- WCoF6 in R-3, on the lattice of MnWF6: MS-B86bl net magnetic moment 0.1 μB per atom
- MnTe in I-4m2: LAK net magnetic moment 0.0 μB per atom
- Ba2Mn3As2O2 in I-4m2: vdW-DF net magnetic moment 0.5 μB per atom
- Mo2Nb2Se5Te3 in P3m1: N12-SX net magnetic moment 0.1 μB per atom
- AlCoIrTi in F-43m: DFT (LDA) net magnetic moment 0.2 μB per atom
- GaPtV in P-62m: BEEF-vdW net magnetic moment 0.2 μB per atom
- Heusler GaCo2Ti, +4.5% biaxial strain in the (001) plane, other dimensions held: r2SCAN-L net magnetic moment 0.3 μB per atom [experimental value: unstrained GaCo2Ti (L2_1, Fm-3m): saturation moment per atom 0.2 μB]
- VBiTe in Pmn21: PBEsol+SOC (remark: not the ground state) net magnetic moment 0.7 μB per atom
- CoNb2 in I4/mmm: r2SCAN+SOC net magnetic moment 0.4 μB per atom
- Ir6RuFe in Cmmm: DFT-PBEsol (remark: not the ground state) net magnetic moment 0.3 μB per atom
- Co3N in P6322, +0.75% uniaxial strain along [0001]: DFT-HSE06 net magnetic moment 1.5 μB per atom
- Co4MnSc in F-43m, on the lattice of YMnCo4: DFT-PBEsol net magnetic moment 1.6 μB per atom
- alpha-oxygen in C2/m, at 6 GPa: r2SCAN+D3(BJ)+SOC net magnetic moment 1.0 μB per atom
- Ni3SeO5 in R3: optB88-vdW net magnetic moment 0.2 μB per atom
- GaMnIr2 in P4/mmm, on the lattice of Ir2ZnGa: DFT-HSE06 net magnetic moment 1.1 μB per atom
- Pt3FeB2 in Fmm2: AM05 net magnetic moment 0.4 μB per atom